First-principles data

Formula, Symmetry, Functional, Result
Ba6Ga2N6H3F, P-1, SCAN, calculated density 5.39 g/cm^3
Zn4OS3, P-43m, r²SCAN, calculated energy gap 1.54 eV